| formula | symmetry | functional | energy above the ground-state hull [meV/atom] | E_coh [eV/atom] | D_calc [g/cm3] |
|---|---|---|---|---|---|
| LiInZrSe3 | Cmcm | r2SCAN | 65 | 4.09 | 5.05 |